Simulation summary

When the dissociation of adsorbed HCOOH to adsorbed HCOO and H on Ru(0001) with 2.5 preadsorbed acetylacetonate ligands per nm² (1.59 nm² cell, acac: acetylacetonate) is calculated with r2SCAN+rVV10//rev-vdW-DF2 (remark: the same calculation in rev-vdW-DF2 missed its lab check on clean surfaces' barriers; the clean surface's cell may differ in width), the transition-state destabilization relative to the clean surface, both energies referenced to the gas (positive = less stable) is 0.29 eV.

We ran optB88-vdW//rev-vdW-DF2 on the elementary step CH3CH2OH* → CH3CHOH* + H* on (CH3)3CN-covered Mo(110) with 2.9 preadsorbed (CH3)3CN per nm² (in-plane cell area 1.75 nm²) (remark: the same calculation in rev-vdW-DF2 missed its lab check on clean surfaces' barriers; the clean surface's cell may differ in width) and found that its transition-state destabilization relative to the clean surface, both energies referenced to the gas (positive = less stable) is 0.33 eV.

We ran optB88-vdW//rev-vdW-DF2 on the reaction Ni(CH2CHCH2)(Cp)* → Ni(CH2CHCH2)* + (Cp)* on Al/Ni-terminated NiAl(110) precovered with 3.0 (Cp) per nm² (in-plane cell area 1.64 nm²) (remark: the same calculation in rev-vdW-DF2 missed its lab check on clean surfaces' barriers; the barrier may be too high, as the path starts above the reactants' lowest state; DFT didn't follow the whole path; the clean surface's cell may differ in width; the clean surface's value is doubtful) and found that its transition-state destabilization relative to the clean surface, both energies referenced to the gas (positive = less stable) is 0.87 eV.

We ran RPBE//rev-vdW-DF2 on the reaction Co(acac)2* → Co(CH3C(O)CHC(CH2)O)(acac)* + H* on Si-terminated CoSi2(111) precovered with 5.4 Cl per nm² (1.49 nm² cell, acac: acetylacetonate) (remark: it binds differently on the clean surface) and found that its transition-state destabilization relative to the clean surface, both energies referenced to the gas (positive = less stable) is 0.28 eV.

We ran RPBE//rev-vdW-DF2 on the reaction SiH3CH3* → SiH2CH3* + H* on Si-terminated tetragonal MoSi2(112) precovered with 16.9 F per nm² (1.24 nm² cell) (remark: the layer has a lower arrangement that the search missed; the surface itself rearranges; the layer rearranges into a higher form than its reference, and a lower one may exist; may include a further rebuilding of the surface; only an estimate, as no saddle converged; it binds differently on the clean surface) and found that its transition-state destabilization relative to the clean surface, both energies referenced to the gas (positive = less stable) is 1.50 eV.

We ran RPBE//rev-vdW-DF2 on the reaction Sc(acac)3* → Sc(CH3C(O)CHC(CH2)O)(acac)2* + H* on Al/Sc-terminated Al3Sc(111) precovered with 4.9 CH3 per nm² (2.03 nm² cell, acac: acetylacetonate) (remark: it binds differently on the clean surface) and found that its transition-state destabilization relative to the clean surface, both energies referenced to the gas (positive = less stable) is 2.18 eV.

When CCHCH2CCCHCHC* → CCH2CHC* + CCHCHC* on Rh(211) precovered with 5.6 O atoms/nm² (in-plane cell area 1.07 nm²) is calculated with r2SCAN+rVV10//rev-vdW-DF2 (remark: the same calculation in rev-vdW-DF2 missed its lab check on clean surfaces' barriers; the barrier may be too high, as the path starts above the reactants' lowest state; the saddle has no imaginary mode on a rigid slab; the surface itself rearranges; the layer rearranges into a higher form than its reference, and a lower one may exist; the search may have missed a lower arrangement of the layer; the slab's lower magnetic state isn't used), the transition-state destabilization relative to the clean surface, both energies referenced to the gas (positive = less stable) is 1.55 eV.

We ran RPBE//rev-vdW-DF2 on the reaction MoO2Cl2* → MoO2Cl* + Cl* on Si-terminated Mo3Si(110) precovered with 11.8 O per nm² (1.35 nm² cell) (remark: the layer has a lower arrangement that the search missed; the surface itself rearranges; the layer rearranges into a higher form than its reference, and a lower one may exist) and found that its transition-state destabilization relative to the clean surface, both energies referenced to the gas (positive = less stable) is 2.33 eV.